intermediate that forms when the F⁻ ion cleaves the Si–O bond of an aqueous Si(OH)3-OSiH3 cluster representing SiO2, 6 further explicit waters, etchant at 1 mol/L, associative path; at this point: adduct | B3LYP-D4/C-PCM | length of the Si–O bond to the leaving group 1.776 Å | length of the new Si-F bond 1.725 Å | ∠(new ligand–central atom–leaving group) 178 deg
wurtzite-type Al0.67Sc0.33N with yttrium substituted on 8.33% of the cation sites, (0001) film, equibiaxial strain +2%, one SQS realization, cell contents Al28Sc16Y4N48 | PBEsol (remark: the same calculation in HSE06 missed its lab check) | computed band gap (counting any defect levels) 2.5 eV